According to HSE06, a C–Al defect pair (C_Si–Al_Si) in 4H-SiC (space group P6_3mc, No. 186) (global-minimum configuration found for each charge state) (remark: not checked against measurements) has an E_f(strained) − E_f(unstrained) for q = -1 at E_F = E_VBM, hydrostatic ΔV/V_0 = -1.5% of -142 meV, an E_f(strained) − E_f(unstrained) for q = -1 at E_F = E_VBM, hydrostatic ΔV/V_0 = +1.5% of 135 meV, a change in defect formation energy at -2% biaxial strain in the (001) plane for charge state -1, with the Fermi level at the VBM of -428 meV, a change in defect formation energy at +2% biaxial strain in the (001) plane for charge state -1, with the Fermi level at the VBM of 192 meV, an E_form(ε = -1%) − E_form(ε = 0), uniaxial σ ∥ [100], q = -1, E_F = E_V, lowest-energy orientation of -142 meV and an E_form(ε = +1%) − E_form(ε = 0), uniaxial σ ∥ [100], q = -1, E_F = E_V, lowest-energy orientation of 10 meV.